Calculations on PTaC2 (P3m1, trigonal) with MACE-MPA-0 (machine-learned potential) (remark: doubtful: it includes the strain energy of another functional's geometry) yield a formation energy of 0.4 eV per atom.
With HSE06@PBE, we obtain for GaAl2SbAs2 (I-4m2) a calculated band gap of 1.5 eV.
With r2SCAN, we obtain for Hf5NbC6 (C2/m) (+2% biaxial strain in the (001) plane) a longest distance from C to its first shell of neighbours of 2.357 Å and a strain normal to the (001) plane of -0.966 %.
Calculations on kyawthuite (BiSbO4) (C2/c) (+2% biaxial strain in the (001) plane) with PET-OMat-S (machine-learned potential) yield an energy relative to the unstrained cell of 6.666 meV/atom and a mean in-plane stress, positive in tension of 3.720 GPa.